[WC] CuAu-ordered GaP₀.₅As₀.₅, -2% biaxial strain in the (001) plane: energy relative to the unstrained cell = 7.094 meV/atom, mean in-plane stress, positive in tension = -2.674 GPa
[vdW-DF-cx] VCoSi [Pnma], +1.8% shear strain between [100] and [010]: density of states within about 0.4 eV of the Fermi level = 0.735 states/eV per atom
[r²SCAN] Pu4LaCo3 [I4/mcm] (remark: doubtful): elastic constant C13 = 21.23 GPa, elastic constant C33 = 80.35 GPa, elastic constant C44 = 4.81 GPa, largest spin moment on one atom = 4.849 μB, Poisson's ratio (Hill average) = 0.408, longitudinal speed of sound in a polycrystal = 2.233 km/s
[HSE06] MoN (molybdenum mononitride) [P6₃/mmc, hexagonal]: density of states within about 0.2 eV of the Fermi level = 0.275 states/eV per atom
[PBEsol] ordered CdS₀.₂₅Se₀.₅Te₀.₂₅ [I-42m, tetragonal] (remark: without LO-TO splitting): highest zone-center phonon = 267 cm⁻¹
[LDA (VWN)] SnPt [Pm-3m, cubic]: density of states within about 0.2 eV of the Fermi level = 0.520 states/eV per atom, mean Fermi velocity = 7.467 10⁵ m/s
[HSE06] GaY₂Sc₂As₅ [R-3m, rhombohedral]: density of states within about 0.2 eV of the Fermi level = 0.116 states/eV per atom
[rVV10] C₅H₅Br₅ [P2₁/c, monoclinic], at 4 GPa: lowest optical phonon at the zone centre (negative if imaginary) = 41.26 cm⁻¹
[r2SCAN+D3(BJ)] MoF₆ (molybdenum hexafluoride) [P-31m, trigonal], at 1 GPa: theoretical smallest direct gap = 4.435 eV
[PET-OMat-S (machine-learned potential)] YGe2 [I41/amd], +1% biaxial strain in the (001) plane: energy relative to the unstrained cell = 1.799 meV/atom, mean in-plane stress, positive in tension = 1.278 GPa
[LDA] Cu3TlS6 [Cmmm]: density of states within about 0.2 eV of the Fermi level = 0.745 states/eV per atom
[MVS] SnSbSe2 [P21/m], -1.5% biaxial strain in the (001) plane: density of states within about 0.2 eV of the Fermi level = 0.182 states/eV per atom
[N12] MoCuF₆ [P-3, trigonal]: largest spin moment on one atom = 2.303 μB
[r²SCAN] Sn₂Co₄Fe₃ [P-3m1, trigonal] (remark: doubtful: it includes the strain energy of another functional's geometry): formation energy = -0.02 eV per atom
[evGW@r2SCAN] Hf₂ScLiO₆ [R3, rhombohedral], on the lattice of LiScPb2O6: theoretical band gap = 7.73 eV
[rev-vdW-DF2] ordered FeS₀.₂₅Te₀.₇₅ [P4mm, tetragonal]: density of states within about 0.2 eV of the Fermi level = 0.719 states/eV per atom, spin polarisation near the Fermi level = -5.82 %, largest spin moment on one atom = 1.880 μB